First-principles data

cubic In2O3 (Ia-3) doped with 1.9×10²¹ cm⁻³ H (4.17% of the O sites), non-SOC calculation, ordered array of neutral impurities, host at its undoped r2SCAN lattice constants | TASK on r2SCAN geometries (remark: not checked against measurements) | band velocity relative to the undoped band's (corrected for the array's band folding, at the Fermi surface) 0.83 | spectral weight kept by the unfolded band (at the Fermi surface) 82 % | share of the band on H (at the Fermi surface) 0.9 % | share of the band on the replaced atom before doping (at the Fermi surface) 1.9 %
InAs (space group F-43m) doped with 5.6×10²⁰ cm⁻³ Mg occupying 3.12% of the In sublattice, periodic dopant array, charge state q = 0, cell fixed to the undoped r2SCAN+rVV10 lattice, no SOC | LAK on r2SCAN geometries (remark: not checked against measurements) | band velocity relative to the undoped band's (corrected for the array's band folding, at the Fermi surface) 0.97 | spectral weight kept by the unfolded band (at the Fermi surface) 99 % | share of the band on Mg (at the Fermi surface) 0.3 % | share of the band on the replaced atom before doping (at the Fermi surface) 0.8 %
c-Ge (Fd-3m) at a substitutional Si doping level of 8.1×10²⁰ cm⁻³ (atomic fraction 1.85%), regularly spaced neutral dopants, constrained to the pristine r2SCAN cell, no SO coupling, CBM assigned to the L point | HSE06 on r2SCAN geometries (remark: not checked against measurements) | band velocity relative to the undoped band's (corrected for the array's band folding, conduction band, at the level that one electron per dopant would reach) 0.99 | spectral weight kept by the unfolded band (conduction band, at the level that one electron per dopant would reach) 100 % | share of the band on Si (conduction band, at the level that one electron per dopant would reach) 1.7 % | share of the band on the replaced atom before doping (conduction band, at the level that one electron per dopant would reach) 1.9 %
Lu-substituted ZnO (P63mc, Zn-site dopant fraction 6.25%, dopant concentration 2.6×10²¹ cm⁻³), non-SOC calculation, ordered array of neutral impurities, host at its undoped r2SCAN lattice constants | LAK on r2SCAN geometries (remark: not checked against measurements) | band velocity relative to the undoped band's (corrected for the array's band folding, at the Fermi surface) 1 | spectral weight kept by the unfolded band (at the Fermi surface) 97 % | share of the band on Lu (at the Fermi surface) 3.2 % | share of the band on the replaced atom before doping (at the Fermi surface) 2.7 %